compound; symmetry; case; method; remark; result; experiment
Ru₃PtNi₃Ge₄; P3m1, no. 156; -; PBE; doubtful: it includes the strain energy of another functional's geometry; E_form -0.14 eV per atom; -
ordered Hf₀.₅Ti₀.₅VSi₄; Cm, no. 8; -0.5% biaxial strain in the (001) plane; r2SCAN; -; "DOS within ~0.4 eV of EF 0.407 states/eV per atom; energy difference ΔE with respect to the unstrained lattice 0.519 meV/atom; average in-plane normal stress (+ tensile, − compressive) -1.185 GPa"; -
Fe3Ni3C2; C2; -; PBEsol; -; magnetic moment 0.78 μB/atom; -
Na₂NiGeO₄; P-3m1, no. 164; -; PBEsol; -; E_form -1.00 eV per atom; -
Zn₃TeO₆; R3, no. 146; -3.6% biaxial strain in the (0001) plane; PBEsol; -; "lattice constant a 5.017 angstrom; c-axis lattice parameter 14.28 angstrom; density ρ 6.719 g cm⁻³; average nearest-neighbor distance 1.948 angstrom; shortest center-to-vertex distance in the Te coordination polyhedron 1.922 angstrom; longest Te bond length in the first coordination shell 1.953 angstrom"; -
AuZnGaAs₂; P2/m, no. 10; on the lattice of AgZnGaAs2; LDA; -; DOS within ~0.2 eV of EF 0.304 states/eV per atom; -
Cd₄Hg₃SeTe₆; R3m, no. 160; -; PBE; -; average volume per atom 35.7 Å^3/atom; -
Rb2TeCl3Br3; R3m; -; MACE-MPA-0 (machine-learned potential); -; average volume per atom 36.2 Å^3/atom; -
Ta₂O₅; Cmmm, no. 65; +2.25% biaxial strain in the (001) plane, other dimensions held; PET-MAD-S 1.6 (machine-learned potential); -; "energy difference ΔE with respect to the unstrained lattice 22.32 meV/atom; average in-plane normal stress (+ tensile, − compressive) 10.99 GPa"; -
Y3ScAl2N6; Pmmm; -; r2SCAN; doubtful; average electron effective mass 0.30 m₀; -
KBr; Pm-3m; -; GW (G₀W₀@LDA); -; calculated band gap 6.30 eV; KBr (phase not stated): band gap 7.5 eV (50 K)
SnPtSe4; -; sheet, on the lattice of SnPtS4; PBE; -; electron affinity (EA) 4.59 eV; -
CdMnSSe; P3m1; spins ferromagnetic; PBE; -; "largest local spin magnetic moment μ_spin 4.321 μ_B; Hill shear modulus 15.26 GPa; Young's modulus (Voigt–Reuss–Hill average) 41.65 GPa; stiffness matrix element C11 72.03 GPa; stiffness matrix element C12 42.57 GPa; stiffness matrix element C13 37.29 GPa"; -
GeSb₂Te₄; -; free-standing 2D crystal, +0.5% uniaxial strain in its plane, at right angles to a shortest lattice vector; HSE06@PBE; doubtful; valence band maximum below the vacuum level 4.69 eV; -
Cs₂FCl; R-3m, no. 166; -; PBE; -; "lattice constant a 4.621 angstrom; c-axis lattice parameter 23.13 angstrom; density ρ 3.729 g cm⁻³; average nearest-neighbor distance 3.220 angstrom"; -
hcp In; P63/mmc; -; PBE; -; B0 33 GPa; In (fct, I4/mmm): bulk modulus 41.1 GPa